First-principles data

We ran PBEsol+SOC on HfTiZn2 in P4/mmm and found that its density of states N(E) averaged over approximately EF ± 0.4 eV is 0.864 states/eV per atom.
We ran HSE06 on ordered LaZnAs0.5P0.5 in C2/m, no. 12 and found that its density of states N(E) averaged over approximately EF ± 0.4 eV is 0.276 states/eV per atom and its mixing energy relative to LaZnAs and LaZnP in the P63/mmc structure is 3.616 meV per atom.
We ran LDA on Al4CuNiRh6 in I4/mmm, no. 139 and found that its density of states N(E) averaged over approximately EF ± 0.4 eV is 0.759 states/eV per atom, its spin polarization ratio near the Fermi energy is -27.74 % and its maximum site-projected spin moment is 0.818 Bohr magnetons.
When NbO3Sr in Imma, no. 74 is calculated with HISS, the density of states N(E) averaged over approximately EF ± 0.4 eV is 0.222 states/eV per atom.
When AuZn in R-3m, no. 166 (superlattice with a 4 + 4 repeat) is calculated with r2SCAN-L, the density of states N(E) averaged over approximately EF ± 0.4 eV is 0.290 states/eV per atom.
We ran HSE06 on NbWRu6Si4 in I4/mmm (+1% uniaxial strain along [001]) and found that its density of states N(E) averaged over approximately EF ± 0.4 eV is 0.348 states/eV per atom.
When LuScAl4S8 in C2/m (on the lattice of LuScIn4S8) is calculated with PBEsol, the density of states N(E) averaged over approximately EF ± 0.4 eV is 0.397 states/eV per atom.
When Pd2PtSn in P4/mmm, no. 123 is calculated with optB88-vdW, the density of states N(E) averaged over approximately EF ± 0.4 eV is 0.358 states/eV per atom and the mixing energy relative to Pt3Sn and Pd3Sn in the Pm-3m structure is -15.16 meV per atom.
We ran r2SCAN on Al3GaNbZr in R3m, no. 160 and found that its density of states N(E) averaged over approximately EF ± 0.4 eV is 0.381 states/eV per atom, its ω_max(Γ) of the simulation cell is 500.2 1/cm and its mixing energy relative to ZrNbAl4 and ZrNbGa4 in the F-43m structure is -27.51 meV per atom.
When Ag4S3 in I4_1/amd, no. 141 is calculated with LDA, the density of states N(E) averaged over approximately EF ± 0.4 eV is 0.388 states/eV per atom.
We ran LAK on B2Cr2In in Cmmm, no. 65 and found that its density of states N(E) averaged over approximately EF ± 0.4 eV is 0.718 states/eV per atom.
When Co6GeSi2Zn3 in Cmmm, no. 65 (+2% isotropic strain within the (001) plane) is calculated with r2SCAN, the density of states N(E) averaged over approximately EF ± 0.4 eV is 0.527 states/eV per atom, the strain energy Es is 5.784 meV per atom and the half-trace of the in-plane stress tensor (compression negative) is 4.810 GPa.
When Nb4Mo3Pt in Pmmm is calculated with SCAN+rVV10, the density of states N(E) averaged over approximately EF ± 0.4 eV is 0.652 states/eV per atom.
When C3GeMoTi in P3m1, no. 156 (+1.6% isotropic strain within the (0001) plane) is calculated with LDA, the density of states N(E) averaged over approximately EF ± 0.4 eV is 0.211 states/eV per atom.
We ran TM on SrAl2 in Imma and found that its density of states N(E) averaged over approximately EF ± 0.4 eV is 0.353 states/eV per atom.
When HfPd3Zn2 in P4/mmm, no. 123 is calculated with PBEsol, the density of states N(E) averaged over approximately EF ± 0.4 eV is 0.437 states/eV per atom and the ω_max(Γ) of the simulation cell is 199.4 1/cm.
When W2IrCu in Fmmm is calculated with LDA, the density of states N(E) averaged over approximately EF ± 0.4 eV is 0.917 states/eV per atom.
We ran r2SCAN+rVV10 on CuFe2Pt in P4/mmm, no. 123 and found that its density of states N(E) averaged over approximately EF ± 0.4 eV is 0.513 states/eV per atom, its spin polarization ratio near the Fermi energy is -59.30 % and its maximum site-projected spin moment is 3.110 Bohr magnetons.
When Au2ScZr in P4mm, no. 99 is calculated with rev-vdW-DF2, the density of states N(E) averaged over approximately EF ± 0.4 eV is 0.930 states/eV per atom.
We ran MVS on CSi5 in P-6m2, no. 187 (-3% [1-100] uniaxial strain, lateral dimensions fixed) and found that its density of states N(E) averaged over approximately EF ± 0.4 eV is 0.101 states/eV per atom.
We ran HSE06 on ordered LaNiAs0.5P0.5 in Amm2, no. 38 and found that its density of states N(E) averaged over approximately EF ± 0.4 eV is 0.264 states/eV per atom.
When half-Heusler RuSbZr is calculated with vdW-DF2, the density of states N(E) averaged over approximately EF ± 0.4 eV is 1.175 states/eV per atom and the ω_max(Γ) of the simulation cell is 181.8 1/cm.
We ran PBEsol on B4ScTi in P6/mmm, no. 191 (superlattice with a 2 + 2 repeat) and found that its density of states N(E) averaged over approximately EF ± 0.4 eV is 0.230 states/eV per atom.
We ran LDA on La3Bi6SbAs2 in C2/m (+1% biaxial strain in the (010) plane) and found that its density of states N(E) averaged over approximately EF ± 0.4 eV is 0.568 states/eV per atom.
When Ge4Pb3Sn5 in P3m1, no. 156 is calculated with LDA, the density of states N(E) averaged over approximately EF ± 0.4 eV is 0.181 states/eV per atom.
We ran TASK on GeHfS8Si2 in Cmm2, no. 35 and found that its density of states N(E) averaged over approximately EF ± 0.4 eV is 0.080 states/eV per atom.
When As2Bi3La6Sb in C2/m, no. 12 is calculated with rMGGAC, the density of states N(E) averaged over approximately EF ± 0.4 eV is 0.120 states/eV per atom.
When ordered ZrTaSe0.75S0.25 in I4mm, no. 107 (lattice fixed to that of Ti4Ta4Se3S) is calculated with vdW-DF3-opt2, the density of states N(E) averaged over approximately EF ± 0.4 eV is 0.497 states/eV per atom.
When Al8CoFeMn2 in I4/mmm, no. 139 is calculated with LDA, the density of states N(E) averaged over approximately EF ± 0.4 eV is 0.599 states/eV per atom, the spin polarization ratio near the Fermi energy is -25.97 % and the maximum site-projected spin moment is 0.860 Bohr magnetons.
When Lu3P6YZr2 in Amm2, no. 38 (-0.75% isotropic strain within the (010) plane) is calculated with HSE06, the density of states N(E) averaged over approximately EF ± 0.4 eV is 0.214 states/eV per atom, the strain energy Es is 2.100 meV per atom and the half-trace of the in-plane stress tensor (compression negative) is -2.284 GPa.
We ran BEEF-vdW on As3Bi5SbSe3 in Cm, no. 8 and found that its density of states N(E) averaged over approximately EF ± 0.4 eV is 0.465 states/eV per atom.
When AlAsS3Sc3 in Immm, no. 71 is calculated with r2SCAN, the density of states N(E) averaged over approximately EF ± 0.4 eV is 0.431 states/eV per atom, the ω_max(Γ) of the simulation cell is 329.6 1/cm and the mixing energy relative to Sc4AsS3 and Al4AsS3 in the I4/mmm structure is 40.64 meV per atom.